{"compound": "K7SrGd2B15O30", "space_group": "No. 155", "method": "r2SCAN", "electron effective mass [m_e]": 0.65}
{"compound": "CsMn3O6", "space_group": "No. 12", "method": "r2SCAN+U", "electron effective mass [m_e]": 3.60}
{"compound": "C14H16ClNO2", "space_group": "No. 4", "method": "r2SCAN+rVV10", "electron effective mass [m_e]": 13.00}
{"compound": "C6H18I2N2", "space_group": "P21/c", "method": "r2SCAN+rVV10", "electron effective mass [m_e]": 0.93}
{"compound": "PaF4", "space_group": "No. 114", "method": "r2SCAN", "electron effective mass [m_e]": 14.00}
{"compound": "Ag2MgSnSe4", "space_group": "I-42m", "method": "r2SCAN+rVV10", "electron effective mass [m_e]": 0.12}
{"compound": "Ba(PF6)2", "space_group": "No. 1", "method": "r2SCAN+rVV10", "electron effective mass [m_e]": 0.74}
{"compound": "BiInTeS2", "space_group": "No. 11", "method": "r2SCAN+rVV10", "electron effective mass [m_e]": 0.36}
{"compound": "AgCuP2S6", "space_group": "No. 15", "method": "r2SCAN", "electron effective mass [m_e]": 1.60}
{"compound": "C5H4O3", "space_group": "No. 14", "method": "r2SCAN+rVV10", "electron effective mass [m_e]": 6.40}
{"compound": "double perovskite Ba2LuOsO6", "method": "r2SCAN", "electron effective mass [m_e]": 0.75}
{"compound": "Na2BaSiO4", "space_group": "No. 121", "method": "r2SCAN", "electron effective mass [m_e]": 0.45}
{"compound": "K3ScCr2S6", "space_group": "No. 12", "method": "r2SCAN", "electron effective mass [m_e]": 2.50}
{"compound": "Fe4P6ON12", "space_group": "No. 217", "method": "r2SCAN", "electron effective mass [m_e]": 11.00}
{"compound": "Ra2ZnP2", "space_group": "No. 72", "method": "r2SCAN+rVV10", "electron effective mass [m_e]": 0.48}
{"compound": "CsPbSeF", "space_group": "R-3m", "method": "r2SCAN+rVV10", "electron effective mass [m_e]": 1.20}